Computed values

ZrHfSeS$_5$ (space group Pm) | DFT-HSE06 | calculated band gap: 1.57 eV
CdPbP$_2$Se$_6$ (space group P-1) | DFT-r2SCAN | density: 5.13 g/cm³ | cohesive energy: 2.98 eV/atom
LaLuAg$_2$Te$_4$ (lanthanum lutetium silver telluride) (space group Cmm2) | r2SCAN+rVV10 | lowest optical vibration at Γ: 37 cm⁻¹ | top vibration frequency: 178 cm⁻¹
CaMgPt (space group Pnma) | DFT-r2SCAN | volume: 21.6 Å³ per atom